DFT-HSE06 run on rhombohedral ZnInGaO₄ [No. 160], point defect Ir_{In}, μ_i = μ_i(pure element) for every species (remark: a hybrid suits this metal reservoir poorly; not checked against measurements) finished: formation energy with the Fermi level at midgap = 2.25 eV, q minimizing the formation energy E_f(q) at E_F = E_g/2 above the VBM = 1 e, ΔE_f(q = +2) with the Fermi energy at the VBM = -0.10 eV, ΔE_f(q = +1) with the Fermi energy at the VBM = 0.73 eV, ΔE_f(q = 0) with the Fermi energy at the VBM = 2.66 eV
transition-state theory on rev-vdW-DF2//r²SCAN+rVV10 run on amorphous HfO2 with 6.7 OH per nm², reaction [C2H5O]* + HfCl4 → Cl* + [C2H5O]HfCl3 at a full inhibitor layer of ethanol (bound by EtOH + OH* → C2H5O* + H2O; 5.9 per nm²), 1.19 nm² cell, gas at 10 Pa (remark: not checked against measurements; from a constrained structure, not a true saddle; in the adsorbed product the ligand only bridges to the surface; one patch of a glass that a learned potential made; the top may be a constrained point on the way into the layer; with estimated vibrations) finished: log k_b (base 10, backward reaction, s⁻¹) at 250 °C = 3.8
DFT-PBEsol run on (Al, F) co-doped rutile TiO₂ with 1 Al replacing Ti and 1 F replacing O in 8 formula units, (110) film commensurately strained to a RuO₂ substrate, minimum-energy configuration among those examined, Cm symmetry, ideal rutile axes ordered a ≤ b (remark: not checked against measurements; undoped rutile TiO2 comes out much too soft; includes local shifts around the defects) finished: average a-axis polar displacement of titanium atoms = 0.013 Å, mean polar displacement Δ_Ti along b = 0.013 Å, average polar displacement of Ti along c = 0.153 Å
DFT (LDA) run on wurtzite AlN alloyed with B at 4.17% of the cation sites, (0001) film, ε_xx = ε_yy = -2%, single SQS cell (Al₄₆B₂N₄₈), lowest unconstrained switching pathway found, 48 f.u. switched (remark: not checked against measurements) finished: ΔE_sw (switching barrier) = 96.8 meV per formula unit
DFT-r2SCAN run on cubic NiAl [No. 221], point defect Pᵢ, P_PH₃ = P_H₂ = 1 bar, solid solution only, compounds not considered (remark: not checked against measurements) finished: log10 of the phosphorus solubility (atoms per host atom) at 100 °C = -55.7, log10 of the phosphorus solubility (atoms per host atom) at 400 °C = -30.2, log10 of the phosphorus solubility (atoms per host atom) at 800 °C = -18.2
harmonic transition-state theory on r²SCAN+rVV10//rev-vdW-DF2 run on Ir(CH₂CHCH₂)₂* fragmentation step giving Ir(CH₂CHCH₂)* + CH₂CHCH₂* on an IrAl(110) slab with an Al/Ir mixed termination (remark: the same calculation in rev-vdW-DF2 missed its lab check on barriers; a bond is so stretched that an adsorbate may be little more than its pieces; no saddle, and the path may rise further) finished: log₁₀ of the forward rate constant k_f (s⁻¹) at 200 °C = 7.7, log₁₀ of the forward rate constant k_f (s⁻¹) at 300 °C = 8.6, log₁₀ of the forward rate constant k_f (s⁻¹) at 400 °C = 9.2
DFT-r2SCAN run on amorphous mixed oxide of indium, gallium and zinc in the atomic proportions 1:3:6, In atom (neighbours O at 2.17, 2.17, 2.19, 2.21, 2.21 and 2.25 Å; nearest metal Zn at 2.96 Å; 7.25 Å from the defect) at an O vacancy (charge +1; the missing O was bonded to 2 Ga and 1 Zn; nearest metals Ga at 1.8 Å, Zn at 2.2 Å, Ga at 2.3 Å, Zn at 3.1 Å and Ga at 3.1 Å) (remark: a learned potential made the glass; it may ionize in a larger cell; this form is never the stable one in HSE06) finished: s-channel spin population in the atom's projector augmented-wave sphere = 0.001 electrons, p-projected spin density integrated over the atomic PAW sphere = 0.000 electrons, on-site d spin population (PAW sphere) = 0.000 electrons
r²SCAN+rVV10 run on wurtzite Al₀.₆₇Sc₀.₃₃N alloyed with B at 8.33% of the cation sites, (0001) film, 0% biaxial strain, one Al₂₈Sc₁₆B₄N₄₈ SQS finished: effective coordination number of aluminum = 4.0, mean Al bond length = 1.901 Å, effective coordination number of scandium = 4.1, mean Sc bond length = 2.088 Å, effective coordination number of boron = 2.9, mean B bond length = 1.508 Å
LAK with a full core hole on r²SCAN geometries run on amorphous InZnO_x (In/Zn = 1/1), O atom (neighbours Zn at 1.90 Å (which has 4 O), Zn at 2.04 Å (4 O), In at 2.11 Å (6 O), In at 2.21 Å (6 O)), defect-free, melt-quenched sample 1, broadened by 1 eV, energy scale aligned to the experimental peak of ZnO (remark: not checked against measurements; a learned potential made the glass) finished: O K-edge σ_abs at peak 1 of 2 = 0.78 Mb, peak absorption cross section at the oxygen K edge (2nd peak out of 2) = 0.91 Mb
DFT-PBEsol run on adsorbed Ru monomer on Cu(100) with a quarter monolayer of Ru alloyed into the top layer (remark: the added element's arrangement is assumed) finished: nearest Ru neighbor distance at the minimum-energy binding site = 2.22 Å, vertical distance above the outermost atom of the clean surface, at the minimum-energy site = 1.53 Å, Bader charge in the ground-state adsorption site = -0.04 e, abs(μ_spin) on the adatom (Hirshfeld, lowest site) = 1.02 μB
r²SCAN+rVV10 run on SiMe3(OMe) adsorbed on bare NiSi(010), in the setting Pnma, whose b is the shortest axis, adsorbed as the whole molecule, 0.89 per square nanometre (remark: not checked against measurements; the thin slab distorts; the surface is metastable, as it has a lower form) finished: E_slab+ads − E_slab − E_ads,free = -1.08 eV
r²SCAN on HSE06 geometries run on alpha-quartz SiO2 [P3221], Mg on Si's site next to a vacancy of O, charge +1, spin 1/2, about C1 symmetry, nucleus: O with 2 Si at 1.60 to 1.63 Å, 2.51 Å from the atom with the most spin (remark: HSE06, which gave the structure, may spread the hole too far; in a test radical the isotropic part was over 25% off the all-electron value) finished: ¹⁷O hyperfine coupling (A_xx + A_yy + A_zz)/3 = -5.68 MHz, anisotropic ¹⁷O hyperfine coupling constant b (A∥ = a + 2b) = -11.8 MHz